Simulation summary

crystal, symmetry, theory, mean Bader charge on nickel atoms [e], mean Bader charge on gallium atoms [e], mean Bader charge on arsenic atoms [e]
Ni₉Ga₂As, "P4/mmm, No. 123", r²SCAN, -0.09, 0.46, -0.15